rigid-ion Morse (force field) gives BaSrCa2O4 (space group Cmmm) an elastic Debye temperature of 399.1 K. PET-OMAD-S (machine-learned potential) gives Mg4IrCu (space group I422) (under 10 GPa pressure) a lowest optical phonon at the zone centre (negative if imaginary) of 134.9 cm⁻¹. MACE-MPA-0 (machine-learned potential) gives HgZn3STe3 (space group Amm2) a formation energy of -0.44 eV/atom. PET-OMat-S (machine-learned potential) predicts that LaSn2Sb (space group P4/mmm) has a volume of 28.2 Å³/atom.